Pb6SeS5 (C2/m), (010) surface, 19.2 Å film | optB88-vdW | calculated band gap Eg 0.2 eV